At the MS-B86bl level, Co₄HfNi₄Zn₄Zr₃ [P4̄3m] (remark: doubtful: it includes the strain energy of another functional's geometry) shows a ZrCoNiZn–HfCoNiZn mixing energy (F4̄3m endmembers as reference) of 0.520 meV atom⁻¹.